{"compound": "Hf2Ta2CN3", "space_group": "Pmmm, #47", "method": "DFT-HSE06", "remark": "doubtful: it includes the strain energy of another functional's geometry", "formation energy [eV/atom]": -1.28}
{"compound": "LaPtSb", "space_group": "P3m1, #156", "method": "BEEF-vdW", "formation energy [eV/atom]": -1.16}
{"compound": "Rb2LiSb", "space_group": "F-43m, #216", "method": "MACE-MPA-0+D3(BJ) (machine-learned potential)", "formation energy [eV/atom]": -0.34}
{"compound": "RbK3Na2Sb2", "space_group": "P3m1, #156", "method": "MACE-MPA-0 (machine-learned potential)", "formation energy [eV/atom]": -0.43}